Simulation summary

Within r2SCAN+rVV10, a C atom (in C3H7ClSi; bonded to 2 H and 2 C) of the adsorbed product of the step O-H* + O-Si(nPr)Cl2* → (O)2Si(nPr)Cl* + HCl (earlier: Si(nPr)Cl3 binds at O-H and loses Cl as HCl) on amorphous SiO2 surface at a coverage of 4.1 OH per nm² (at a coverage of 0.69/nm²) (remark: one small patch, and a learned potential made the glass; the surface is metastable, as it has a lower form; the product may have lower forms) is found to have a r(C-H) of 1.09 angstrom, a shortest C-C bond distance of 1.52 angstrom, a d_max(C–C) of 1.54 angstrom and a z − z(top heavy atom of the adsorbate-free surface) of 1.9 angstrom.